Computed values

[r2SCAN meta-GGA] ScAgInSn [Pmmm]: C11 = 130 GPa, C12 = 60.3 GPa, C13 = 47.7 GPa, C22 = 125 GPa, C23 = 58.5 GPa, C33 = 110 GPa
[r2SCAN meta-GGA] Zr5Ru4Ir [P4/mmm]: avg. Bader vol. (Zr) = 13.0 Å3, avg. Bader vol. (Ru) = 21.6 Å3, avg. Bader vol. (Ir) = 22.9 Å3
[r2SCAN meta-GGA] Li₂UZr₂Se₆ [C2/m]: n(U 6d) per atom summed over filled states = 2.4, n(U 5f) per atom summed over filled states = 3.0, centre of gravity of the occupied U 5f states with respect to the Fermi energy = -1.00 eV, n(Zr 4d) per atom summed over filled states = 2.7, n(Se 4p) per atom summed over filled states = 4.6, centre of gravity of the occupied Se 4p states with respect to the Fermi energy = -3.81 eV
[r2SCAN meta-GGA] Ca₄Pd₂Ag₃ [P3̄m1]: ΔH_f = -0.42 eV atom⁻¹